crystal; space group; method; formation energy [eV/atom]; lab value
ordered AgIn0.5Al0.5Se2; Pc, No. 7; r²SCAN+rVV10; -0.60; -
MnBe2O3; Cmc2_1, No. 36; r²SCAN+U+rVV10; -2.65; -
Cr3K2SbO8; P2_1/c, No. 14; r²SCAN+U; -2.17; -
NiCaBN; P4/nmm, No. 129; DFT-PBE; -0.87; -
Pd3NiNa4F12; R3, No. 146; r²SCAN+U; -2.19; -
Lu2SrO2F4; Pm, No. 6; r²SCAN+rVV10; -4.06; -
Sn2AuMn; P-3m1, No. 164; DFT-r2SCAN; -0.11; -
SrLiP; P-62m, No. 189; DFT-PBE; -0.98; -
ZnAu; P6_3/mmc, No. 194; DFT-PBE; -0.08; ZnAu (Pm-3m): formation enthalpy -46.1 kJ/mol (298 K)
ZrMgF6; Fm-3m, No. 225; DFT-PBEsol; -3.69; -
CuPbTlO2; P-1, No. 2; r²SCAN+rVV10; -0.82; -
Ti2Te; C2/m, No. 12; DFT-PBEsol; -0.53; -
Al2BiAsO6; P-3, No. 147; r²SCAN+rVV10; -2.32; -
ReNaO3; Fd-3m, No. 227; DFT-r2SCAN; -1.73; -
CrCuS2; R-3m, No. 166; DFT-r2SCAN; -0.73; -
PtThH6; P-6, No. 174; DFT-r2SCAN; -0.31; -
Mg3SiTe; P4/nmm; r²SCAN+rVV10; -0.48; -
Bi3Mn2; Ibam, No. 72; DFT-r2SCAN; 0.14; -
TlCs3TeS; P-1, No. 2; DFT-PBE; -0.87; -
TcNaCl6; R-3, No. 148; r²SCAN+rVV10; -1.19; -
AlRbBr4; Pnma, No. 62; r²SCAN+rVV10; -1.58; -
Rh2MnSi; R-3m; DFT-r2SCAN; -0.71; -
Al3Ni2Li3O8; R-3m, No. 166; DFT-r2SCAN; -2.51; -
OsMgLaPbO6; R3, No. 146; DFT-r2SCAN; -2.24; -